Computed values

Compound	Space group	System	Theory	Remark	Result
Rb₅CuSe₃	P-62m	-	PET-MAD-S 1.6 (machine-learned potential)	-	G_VRH 6.15 GPa; polycrystalline Young's modulus (Hill) 15.91 GPa; elastic modulus C11 28.85 GPa; elastic modulus C12 16.41 GPa; elastic modulus C13 1.79 GPa; elastic modulus C33 22.87 GPa
PbHfO₂S	P4/mmm	under an applied pressure of 12 GPa	DFT-r2SCAN	-	average electron effective mass 0.17 m_e
mercury sulfide	P6₃mc	[11-20], [1-100] shear strain component = +3.38%	DFT-PBEsol	-	average nearest-neighbour interatomic distance 2.548 Å; smallest first-neighbour distance of mercury 2.547 Å; longest Hg–neighbour distance in the first coordination sphere 2.555 Å
ordered MgGe₀.₅Si₀.₅N₂	P2₁	-	PET-OMAD-S (machine-learned potential)	-	volume 11.2 Å^3/atom
Ta₂NbCo₉	P-3m1	biaxial ε∥ = +1%, (10-10) plane	DFT-PBE	-	calculated energy band gap 0.00 eV
ordered W₀.₅Mo₀.₅Te₂	P-6m2	-	GW (G₀W₀@PBEsol)	-	calculated direct band gap 1.223 eV
Na₂As₂SnS₆	P-3	-	GW (G₀W₀@PBE)	-	calculated direct band gap 2.428 eV
Nd₂TiAlO₆	P4/mmm	-	MACE-MPA-0 (machine-learned potential)	not the ground state	bulk modulus B 188 GPa
ordered In₀.₅Ga₀.₅S₀.₂₅Se₀.₇₅	P3m1	-	DFT (LDA)	-	calculated direct band gap 0.386 eV
zinc-blende AlP	F-43m	-	GFN1-xTB (tight binding)	-	G_VRH 37.88 GPa; polycrystalline Young's modulus (Hill) 96.22 GPa; elastic modulus C11 103.1 GPa; elastic modulus C12 53.09 GPa; elastic modulus C44 50.02 GPa; Voigt-Reuss-Hill Poisson ratio ν_VRH 0.270
Hf3AlC	Pm-3m	-	DFT-PBEsol	without LO-TO splitting	maximum zone-center phonon frequency (no LO-TO splitting) 635 1/cm
CaCu₂PbSe₄	I-4	-	MACE-MPA-0 (machine-learned potential)	-	formation energy from the elements -0.56 eV atom⁻¹
Pb3S2Se	I4/mmm	-	PET-OMAD-S (machine-learned potential)	without LO-TO splitting	maximum zone-center phonon frequency (no LO-TO splitting) 177 1/cm
CSiO4	P-3m1	-	PBE+U	doubtful	hole effective mass mh* harmonically averaged over directions 1.228 m_e
SnZrO₃	P4mm	-	r2SCANh	-	calculated direct band gap 2.971 eV
NaBiHf₂O₆	R3	under an applied pressure of 4 GPa	GLLB-SC	doubtful	hole effective mass mh* harmonically averaged over directions 2.452 m_e